Calculated properties

TlMgO6I (P312) (at 12 GPa) was studied in HLE17, where its calculated smallest direct gap equals 1.622 eV.